Calculated properties

We ran HISS on La2Ti2SiO9 in C2/m and found that its calculated band gap is 5.15 eV.

We ran r2SCAN+SOC on Zn3GeN in Pm-3m and found that its average volume per atom is 14.1 Å^3/atom.

We ran HISS on Sr2IrZn in Cm and found that its average volume per atom is 33.1 Å^3/atom.

When YLaSi2 in Pmc2_1 (on the lattice of CaLaSi2) is calculated with r²SCAN, the DOS within ~0.2 eV of EF is 0.625 states/eV per atom.

When Hf5Mo in Cmmm (on the lattice of Ta5Mo) is calculated with GGA-PBEsol, the calculated band gap is 0.00 eV.

When CaZnHf2O6 in Imm2 is calculated with HSE (remark: doubtful: it includes the strain energy of another functional's geometry), the formation energy per atom is -3.11 eV atom⁻¹.

We ran r2SCANh on RbLaIn2Cl6 in R3 (+1.6% biaxial strain in the (10-10) plane) and found that its calculated min. direct gap is 4.621 eV.

When YCuGa5 in P4/mmm is calculated with HSE, the bulk modulus B is 75 GPa.

We ran GGA-PBEsol on Cs2Te in Pnma and found that its mean electronic dielectric constant ε∞ is 4.321 and its mean long-wavelength refractive index is 2.079.

When ordered WNbS2Te1.5Se0.5 in Pm is calculated with rVV10, the DOS within ~0.4 eV of EF is 0.453 states/eV per atom, the G_VRH is 25.44 GPa, the E_Hill is 64.50 GPa, the largest normal-mode wavenumber at the simulation cell's Brillouin-zone center is 362.1 cm-1 and the νH is 0.268.

When L10 NiPd in P4/mmm is calculated with PET-OMat-S (machine-learned potential), the formation energy per atom is 0.02 eV atom⁻¹.

When SrB2C2 in I4/mcm (on the lattice of CaB2C2) is calculated with HSE, the calculated band gap is 0.62 eV.

When ScInW2O8 in P-3m1 (at 6 GPa) is calculated with r²SCAN (remark: without LO-TO splitting), the highest optical phonon frequency at Γ is 1051 cm-1.

We ran GGA-PBEsol on Ba2Mg3Ga in R-3m and found that its DOS within ~0.2 eV of EF is 0.826 states/eV per atom, its directionally averaged bare plasma frequency is 3.331 eV, its Drude plasma frequency for light polarized in the basal plane is 3.203 eV, its bare c-axis plasma frequency ωp,c is 3.573 eV, its orientation-averaged ρλ product is 18.84 10⁻¹⁶ Ω m² and its basal-plane ρλ is 20.57 10⁻¹⁶ Ω m².

When SrCaMgAsBi in Cmc21 is calculated with r²SCAN, the G_VRH is 24.65 GPa, the E_Hill is 61.02 GPa, the νH is 0.238, the polycrystalline longitudinal sound velocity is 3.881 km s⁻¹ and the transverse elastic wave velocity in the polycrystal is 2.277 km s⁻¹.

We ran GGA-PBEsol on CrCdGaF6 in P312 and found that its bulk modulus B is 36 GPa.